According to r2SCAN, tetragonal Au1 In2 Ti1 in No. 123 has a formation enthalpy of -0.28 eV per atom.

At the PET-OMat-S (machine-learned potential) level, Tm3PbC in Pm-3m shows a formation enthalpy of -0.59 eV per atom.